First-principles data

## In4Te2Se (Pnnm)
r2SCAN+rVV10 results
ΔH_f: -0.42 eV/atom